We ran r²SCAN on copper [Fm3̄m, No. 225] (in shear on (111) along [-1-12], other stresses relaxed) (remark: not checked against measurements; approximate; only a few wavevectors were tested) and found that its true stress at the first instability (an elastic one) is 6.22 GPa and its engineering shear strain at the first instability is 12.4 %. We ran r²SCAN on molybdenum disilicide [I4/mmm, No. 139] (C11b structure, in shear on (010) along [100], other stresses relaxed) (remark: not checked against measurements; approximate; only a few wavevectors were tested) and found that its true stress at the first instability (by a soft phonon) is 25.9 GPa and its engineering shear strain at the first instability is 14.4 %. We ran r²SCAN on titanium nitride [Fm3̄m, No. 225] (in biaxial tension in (111), equal strains in the plane, free along its normal) (remark: not checked against measurements; approximate; only a few wavevectors were tested) and found that its true stress at the first instability (by a soft phonon) is 39.3 GPa and its engineering biaxial strain at the first instability is 8.7 %. When Al2O3 [R-3c] (corundum-type structure, in tension along [0001], other stresses relaxed) is calculated with r²SCAN (remark: not checked against measurements; approximate; only a few wavevectors were tested), the true stress at the first instability (an elastic one) is 56.9 GPa and the engineering tensile strain at the first instability is 13.9 %.